Computed values

Q: What does r2SCAN+rVV10 give for the (110) surface of Ir4Ni5 [I4/mmm, #139] (film 5.5 angstroms in thickness)?
A: The D(E) averaged from about 0.2 eV below to about 0.2 eV above EF is 1.675 states/eV per atom.